Simulation summary

Task: estimate the r²SCAN result for tetragonal Be2ZnP2 (space group P-4m2).
Answer: magnetic moment 0.00 μB per atom

Task: estimate the r2SCAN+rVV10 result for monoclinic TaNF2 (space group P21/m).
Answer: density 8.15 g/cm³, energy above competing phases 36 meV/atom and cohesive energy 6.31 eV/atom

Q: What does r²SCAN give for triclinic Cu2Be2O5 (space group P1)?
A: The volume is 9.7 Å³ per atom.

Q: What does r2SCAN+U+rVV10 give for monoclinic CoSnO4 (space group P2/m)?
A: The formation energy is -1.39 eV per atom.

Task: estimate the r²SCAN result for orthorhombic silicon disulfide.
Answer: bulk modulus 11 GPa

Q: What does diffusion Monte Carlo on cohesion (with LDA's fixed nodes) give for monoclinic yttrium sesquibromide (Y2Br3) (space group C2/m)?
A: The cohesive energy by diffusion Monte Carlo is 4.32 eV per atom.

Task: estimate the r²SCAN result for rhombohedral Hf3W2Tc4Zn (space group R3m).
Answer: bulk modulus 212 GPa

Task: estimate the r2SCAN+U result for tetragonal Mn2Si3O8 (space group P-4).
Answer: magnetic moment 0.00 μB per atom

Q: What does r2SCAN+U+rVV10 give for ferrosilite (ferrous metasilicate) (space group Pbca)?
A: The magnetic moment is 0.00 μB per atom.

Q: What does a photovoltaic cell's simulation (drift-diffusion, with HSE06's gap and AMSET on r2SCAN's bands) give for orthorhombic ZnGa2SnN4 (space group Pmn21) (light: 520, lifetime: 1, gap: HSE06, bands: semilocal)?
A: The cell efficiency under the laser at 520 nm is 59.9 %, the open-circuit voltage under the laser at 520 nm is 1.66 V, the short-circuit current per watt under the laser at 520 nm is 409 mA/W and the fill factor under the laser at 520 nm is 88 %.

Q: What does r²SCAN give for orthorhombic NpBN (space group Cmcm)?
A: The volume is 12.3 Å³ per atom.

Task: estimate the r²SCAN result for orthorhombic Y2Cu5Bi (space group Pmm2).
Answer: density 7.84 g/cm³, energy above competing phases 73 meV/atom, cohesive energy 4.10 eV/atom and states at Fermi level 0.44 per eV per atom

Task: estimate the r²SCAN result for MnPd5As (space group P4/mmm).
Answer: volume 15.6 Å³ per atom

Q: What does r²SCAN give for hexagonal Mn3Fe2Al3 (space group P63/mcm)?
A: The density is 5.44 g/cm³, the energy above competing phases is 65 meV/atom, the cohesive energy is 3.92 eV/atom and the states at Fermi level is 0.41 per eV per atom.

Task: estimate the r2SCAN+rVV10 result for triclinic LiGa(CO3)2·10H2O (space group P-1).
Answer: shear modulus 16 GPa and Young's modulus 41 GPa

Task: estimate the r2SCAN+rVV10 result for AgTaSb2S6 (space group P21/c).
Answer: formation energy -0.50 eV per atom

Task: estimate the r²SCAN result for monoclinic CaSiAs2S6 (space group P21).
Answer: volume 25.2 Å³ per atom

Q: What does r2SCAN+rVV10 give for triclinic Ga2MoSe6 (space group P1)?
A: The volume is 24.6 Å³ per atom.

Task: estimate the r²SCAN result for orthorhombic CuGaMoO5 (space group Pca21).
Answer: magnetic moment 0.00 μB per atom

Q: What does r²SCAN give for Ag3ScZrTe5 (space group P21/m)?
A: The formation energy is -0.70 eV per atom.

Task: estimate the LDA result for hexagonal HfNb3Mn4Ge4 (space group P-62m).
Answer: volume 14.0 Å³ per atom

Q: What does r²SCAN give for monoclinic Ca4Zn2NiO2S5 (space group C2/m)?
A: The volume is 18.9 Å³ per atom.

Q: What does r2SCAN+rVV10 give for trigonal Ti2SnO5 (space group P-3)?
A: The density is 4.62 g/cm³, the energy above competing phases is 45 meV/atom and the cohesive energy is 6.30 eV/atom.

Q: What does r²SCAN give for XA-type Ti2FeAl?
A: The volume is 14.9 Å³ per atom.